Simulation summary

HSE06 gives a random solid solution of Ag0.733Cu1.267ZnSnS4 in I-42m a calculated band gap bowing parameter of 0.45 eV.
HSE06 gives a random alloy of Ca3Ge0.905Sn0.095O in Pm-3m a calculated band gap bowing parameter of -0.38 eV.
HSE06 predicts that a random solid solution of MgTa0.214Bi1.786O6 in P42/mnm has a calculated band gap bowing parameter of 0.96 eV.